compound, space group, theory, negative of the reaction energy for F2 uptake [eV per molecule], first-step F2 uptake by mass [%]
orthorhombic Mn2PdPt, No. 65, r²SCAN, 7.75, 4.6